Calculations on trigonal Sr2YbI6 (strontium ytterbium iodide) in P-31m, trigonal with r2SCAN+rVV10 yield a cell volume per atom of 43.5 Å^3/atom. Calculations on monoclinic AgInTiTe3 (silver indium titanium telluride) in P2_1/m, monoclinic with r2SCAN+rVV10 yield a Drude plasma frequency of 0.42 eV, a √⟨v_F²⟩ of 1.60 ×10⁵ m/s, a ρ·λ of 510 ×10⁻¹⁶ Ω m², a minimum plasma frequency of 0.29 eV, a maximum Drude plasma frequency of 0.58 eV and a ρ0λ along the best axis of 296 ×10⁻¹⁶ Ω m². Calculations on tetragonal CoPd2Pt intermetallic in P4/mmm, tetragonal with DFT (r2SCAN) yield a Drude plasma frequency of 6.62 eV, a √⟨v_F²⟩ of 5.18 ×10⁵ m/s, a ρ·λ of 6.77 ×10⁻¹⁶ Ω m², a minimum plasma frequency of 5.38 eV, a maximum Drude plasma frequency of 7.16 eV and a ρ0λ along the best axis of 5.81 ×10⁻¹⁶ Ω m². With r2SCAN+rVV10, we obtain for trigonal RbCaBiI6 (rubidium calcium bismuth iodide) in P312, trigonal a valence-band separation Ev1 − Ev2 of 0.01 eV. Calculations on CoBr2 in P-3m1 with r2SCAN+U+rVV10 yield a hole effective mass in the ab plane of 1.7 mₑ. Calculations on monoclinic Sb3TeSe6 in P2_1/m, monoclinic with r2SCAN+rVV10 yield a cell volume per atom of 29.5 Å^3/atom. With hybrid DFT (HSE06), we obtain for rhombohedral CsBS2 in R-3c, rhombohedral a calculated band gap of 3.85 eV. With DFT (r2SCAN), we obtain for monoclinic Pd2Cu5Au2 intermetallic in C2/m, monoclinic a ρ × λ (worst axis) of 11.6 ×10⁻¹⁶ Ω m². With DFT (r2SCAN), we obtain for Sc4RhIr in C2/c a Sc–Rh nearest-neighbor distance of 2.63 Å and a Sc–Ir nearest-neighbor distance of 2.67 Å. With r2SCAN+U, we obtain for trigonal Tl3Mg2NiF9 (thallium magnesium nickel fluoride) in P-3m1, trigonal a number of electrons in occupied 6s states per Tl atom of 1.9, a centroid of the occupied Tl 6s PDOS (E_VBM = 0) of -1.92 eV, a number of electrons in occupied 6p states per Tl atom of 0.5, a centroid of the occupied Tl 6p PDOS (E_VBM = 0) of -3.72 eV, a number of electrons in occupied 3d states per Ni atom of 8.1 and a centroid of the occupied Ni 3d PDOS (E_VBM = 0) of -2.71 eV. With DFT (r2SCAN), we obtain for TaNiRuPt in Pmmm a bulk modulus K of 273 GPa. Calculations on orthorhombic BaP4Te2 in Pnma, orthorhombic with r2SCAN+rVV10 yield a hydrostatic pressure coefficient of the energy gap of -91.9 meV/GPa, a calculated dE_g/d ln V of 3.07 eV, a calculated volume deformation potential of the minimum direct band gap of 2.52 eV and a bulk modulus of elasticity of 33.5 GPa. Calculations on tetragonal YSc2Fe intermetallic in P4/mmm, tetragonal with DFT (r2SCAN) yield a ⟨μ_spin(Fe)⟩ within atomic spheres of 2.23 μB. With DFT (r2SCAN), we obtain for Ta4SnB3 in P63/mmc an avg. Bader vol. (Ta) of 13.3 Å3, an avg. Bader vol. (Sn) of 23.4 Å3 and an avg. Bader vol. (B) of 12.1 Å3. With r2SCAN shifted to the HSE06 gap, we obtain for rhombohedral Ag2CdC2O6 in R-3, rhombohedral an optical absorption edge at 1 μm⁻¹ (direct transitions only) of 4.30 eV, a calculated offset of the absorption onset above the band gap of 1.24 eV, an optical absorption edge at 10 μm⁻¹ (direct transitions only) of 5.76 eV, a direct-transition absorption coefficient α(589 nm) of 0.00 per μm and an ideal solar conversion efficiency of a 0.5 micron thick PV cell without phonon-assisted absorption of 0.2 %. With r2SCAN+rVV10, we obtain for hexagonal Cs2KBi intermetallic in P6_3/mmc, hexagonal an average electron effective mass of 0.17 mₑ. Calculations on tetragonal TiRhPdIn intermetallic in I-4m2, tetragonal with DFT (r2SCAN) yield a calculated band gap of 0.00 eV. Calculations on triclinic C10H24GaN3 in P-1, triclinic with r2SCAN with spin–orbit coupling yield a r2SCAN band gap with spin-orbit coupling of 4.63 eV. Calculations on BaCePt2As2 in P-3m1 with DFT (r2SCAN) yield an abs. cross section per particle volume (small sphere in water, 400–700 nm) of 17 μm²/μm³ and an abs. cross section per particle volume (small sphere in water, 700–1350 nm) of 6.2 μm²/μm³. Calculations on rhombohedral Ni3O8 in R-3, rhombohedral with r2SCAN+U yield an avg. Bader vol. (Ni) of 8.2 Å3 and an avg. Bader vol. (O) of 9.9 Å3. With r2SCAN+rVV10, we obtain for tetragonal Bi4Ba8H2O in I4/mmm, tetragonal a hydrostatic pressure coefficient of the energy gap of -47.9 meV/GPa, a calculated dE_g/d ln V of 1.64 eV, a calculated volume deformation potential of the minimum direct band gap of 1.64 eV and a bulk modulus of elasticity of 34.4 GPa. With DFT (r2SCAN), we obtain for tetragonal PdPtAuSn intermetallic in I-4m2, tetragonal an unscreened intraband plasma energy of 6.52 eV, a lowest principal unscreened plasma frequency of 5.82 eV, a lowest plasmon energy of 20.26 eV, a localised surface plasmon Q factor (−ε1/ε2) for 633 nm light of 0.06, a solar absorptance of an opaque sample of 38 % and a visible light transmittance of a 10 nm film of 31 %. With DFT (r2SCAN), we obtain for monoclinic Nb2V2W3 intermetallic in C2/m, monoclinic a total magnetic moment per atom of 0.13 μ_B/atom. Calculations on monoclinic InBr3 (indium bromide) in C2/m, monoclinic with r2SCAN+rVV10 yield an in-plane conduction-band effective mass of 0.50 mₑ, a me* (DOS) of 0.46 mₑ, an effective density of states for electrons at T = 300 K of 7.9e+18 per cm³, an energy offset of the second conduction band from the first of 0.46 eV, a mh* of 2.0 mₑ and an in-plane hole effective mass of 2.8 mₑ.